Calculated properties

We ran M08-SO on trigonal BaFeSeO₆ (space group P312, no. 149) and found that its magnetization M is 0.2 μB/atom.